HSE06+D3(BJ) predicts that MgZnSi2N4 [Pc] (remark: doubtful: it includes the strain energy of another functional's geometry) has a ΔH_mix relative to ZnSiN2 (Pna21) and MgSiN2 (Pna21) of -3.558 meV/atom.